crystal, system, theory, remark, quadrupole coupling C_Q of ¹⁷O [MHz], field-gradient asymmetry η
a-InGaZnO₄ at a low density of 4.75 g/cm³, "O atom (bonded to 1 In, 1 Ga and 1 Zn at 1.81 to 2.09 Å), pristine, quenched model 2", r2SCAN meta-GGA, such values missed their lab check; a learned potential made the glass, 5.61, 0.19